Simulation summary

We ran PBEsol on HSE06 geometries on Ga on Al's site next to interstitial H in alpha-Al2O3 in R-3c (charge 0, spin 1/2, about C3 symmetry, nucleus: Al with 6 O at 1.89 to 1.96 Å and 1 H at 1.96 Å, 1.96 Å from the atom with the most spin) (remark: this charge is never the stable one) and found that its ²⁷Al quadrupolar coupling constant is 0.37 MHz and its spin density integrated over the atom's Voronoi cell is 0.004 electrons.

When a W-for-Al substitution in aluminium nitride (charge +1, spin 1, about C3v symmetry, nucleus: Al with 4 N at 1.87 to 1.90 Å, 3.19 Å from the atom with the most spin, mean of 6 alike) is calculated with r²SCAN on HSE06 geometries, the ²⁷Al quadrupolar coupling constant is 3.59 MHz and the spin density integrated over the atom's Voronoi cell is 0.011 electrons.